At the PBEsol on rescaled RPBE geometries level, diffusion of interstitial C in cobalt metal (P63/mmc, #194) (spin-polarized, FM order) (remark: the same calculation in RPBE missed its lab check on diffusivities) shows a diffusion barrier in the (001) plane without zero-point correction of 1.42 eV and an in-plane migration barrier in the (001) plane, ZPE-corrected with RPBE of 1.38 eV.